[vdW-DF-C09] HfZr₅N₆ (P6̄m2, #187), Pb replacing Zr (Pb(Zr)) (site 1 of 3), substitution level 1/20 (remark: doubtful: it includes the strain energy of another functional's geometry): substitution energy E_sub = 7.28 eV
[MACE-MPA-0 (machine-learned potential)] SiO₂ (C2/m, #12), Al replacing Si (Al(Si)) (site 2 of 3), substitution level 1/12: substitution energy E_sub = 1.15 eV
[BLYP] A15 Mo3Pt (Pm-3n), W substituting for Mo, 1 in 24 (remark: doubtful: it includes the strain energy of another functional's geometry): substitution energy E_sub = 0.15 eV
[PBEsol] Nb₃ReSe₈, W replacing Nb (W(Nb)) (site 3 of 3) in a sheet, substitution level 1/9: substitution energy E_sub = 0.87 eV
[vdW-DF] chalcopyrite AgInTe₂, Bi replacing In (Bi(In)), substitution level 1/10 (remark: doubtful: it includes the strain energy of another functional's geometry): substitution energy E_sub = 0.88 eV
[r2SCAN+rVV10] AcAlS₃ (C2/m, #12), As replacing S (As(S)) (next to 2 Al), substitution level 1/18: substitution energy E_sub = 3.08 eV
[r2SCAN+SOC] ZrCo₃Si₂ (P6/mmm, #191), Ga replacing Si (Ga(Si)), substitution level 1/12 (remark: doubtful: it includes the strain energy of another functional's geometry): substitution energy E_sub = 1.13 eV
[mBEEF] Mg₄IrZn (I4/m, #87), Au replacing Ir (Au(Ir)), substitution level 1/10 (remark: doubtful: it includes the strain energy of another functional's geometry): substitution energy E_sub = -0.32 eV
[PBEsol] famatinite-type Cu₃AsSe₄, Be replacing Cu (Be(Cu)) (site 1 of 2), substitution level 1/12: substitution energy E_sub = -0.70 eV
[PET-MAD-S 1.6 (machine-learned potential)] TaS₂ (R3̄m, #166), Al replacing Ta (Al(Ta)), substitution level 1/8 (remark: doubtful: it includes the strain energy of another functional's geometry): substitution energy E_sub = 0.51 eV
[PBEsol] chalcopyrite ZnSnAs₂ (I4̄2d, #122), Mo replacing Zn (Mo(Zn)), substitution level 1/8: substitution energy E_sub = 2.25 eV
[r2SCAN+rVV10] CrSbS₃ (Pnma, #62), Br replacing S (Br(S)) (next to 2 Cr and 1 Sb), substitution level 1/24 (remark: doubtful: it includes the strain energy of another functional's geometry): substitution energy E_sub = 0.39 eV
[HSE06] roquesite (CuInS₂), Cr replacing In (Cr(In)), substitution level 1/8: substitution energy E_sub = 0.62 eV
[PET-OMat-S+D3(BJ) (machine-learned potential)] V₂Pt₂S₃Se₅ (Cm, #8), Cl replacing S (Cl(S)) (site 2 of 3), substitution level 1/6: substitution energy E_sub = 0.13 eV
[HSE06] Zr2MoB6 (P6/mmm), Hf substituting for Zr, 1 in 12 (remark: doubtful: it includes the strain energy of another functional's geometry): substitution energy E_sub = 0.11 eV
[PBEsol] Mg₂Zn₂S₃Se (R3m, #160), In replacing Zn (In(Zn)) (next to 4 S), substitution level 1/8: substitution energy E_sub = 1.51 eV
[PBEsol] scheelite-type HfGeO₄, Mn replacing Ge (Mn(Ge)), substitution level 1/4: substitution energy E_sub = 1.10 eV
[LDA] Sn₃O₄ (P2₁/c, #14), As replacing O (As(O)) (site 1 of 2), substitution level 1/16 (remark: doubtful: it includes the strain energy of another functional's geometry): substitution energy E_sub = 5.57 eV
[PBEsol] InSbSe, Te replacing Sb (Te(Sb)) (site 2 of 2) in a sheet, substitution level 1/12 (remark: doubtful): substitution energy E_sub = 0.51 eV
[r2SCAN] Ti₂InS (R3̄m, #166), Zr replacing Ti (Zr(Ti)), substitution level 1/14: substitution energy E_sub = -0.25 eV
[PET-MAD-S 1.6 (machine-learned potential)] CsNaSb (I4/mmm, #139), Bi replacing Sb (Bi(Sb)), substitution level 1/10: substitution energy E_sub = 0.19 eV
[HSE06] Ga₇P₂As₂Sb₃ (P1, #1), Cd replacing Ga (Cd(Ga)) (next to 4 Sb), substitution level 1/14: substitution energy E_sub = 0.99 eV
[PBEsol] Zr₅Te₆ (P3̄m1, #164), Hf replacing Zr (Hf(Zr)) (site 4 of 4), substitution level 1/15: substitution energy E_sub = 0.45 eV
[PBEsol] double perovskite Ba₂MgMoO₆, S replacing O (S(O)), substitution level 1/24: substitution energy E_sub = 4.09 eV
[PBEsol] Cd₂GeAs₄ (Pnma, #62), Na replacing Cd (Na(Cd)), substitution level 1/8: substitution energy E_sub = -0.07 eV
[r2SCAN] PtCu₅ (Cm, #8), Au replacing Cu (Au(Cu)) (site 5 of 5), substitution level 1/30: substitution energy E_sub = 0.24 eV
[PBEsol] Pb₈Se₅Te₃ (C2/m, #12), S replacing Te (S(Te)) (site 1 of 2), substitution level 1/9: substitution energy E_sub = -0.21 eV
[PET-OMat-S (machine-learned potential)] Ti₃InN (R3̄m, #166), Ag replacing Ti (Ag(Ti)), substitution level 1/21: substitution energy E_sub = 2.12 eV
[PBEsol] Ti₂Sn (P6₃/mmc, #194), Co replacing Sn (Co(Sn)), substitution level 1/12 (remark: doubtful): substitution energy E_sub = 0.72 eV
[r2SCAN] CuPbF₆ (P1̄, #2), Ga replacing Cu (Ga(Cu)), substitution level 1/4: substitution energy E_sub = -3.89 eV
[HSE06] In₂Ga₂P₃As (Cm, #8), Pb replacing In (Pb(In)) (next to 4 P), substitution level 1/8 (remark: doubtful: it includes the strain energy of another functional's geometry): substitution energy E_sub = 1.88 eV
[PBEsol] MgBeSn₂P₄ (I4̄, #82), In replacing Mg (In(Mg)), substitution level 1/4 (remark: doubtful): substitution energy E_sub = 1.14 eV